Simulation summary

| compound | space group | case | theory | remark | log10 of the solubility in B atoms per host atom (100 °C) | log10 of the solubility in B atoms per host atom (400 °C) | log10 of the solubility in B atoms per host atom (800 °C) |
|---|---|---|---|---|---|---|---|
| Ta4N5 (tantalum nitride) | No. 87 | B interstitial defect, B2H6/H2 atmosphere at 1 bar per gas, in the absence of compound formation | PBEsol on rescaled r2SCAN geometries | not checked against measurements | -31.4 | -15.3 | -7.7 |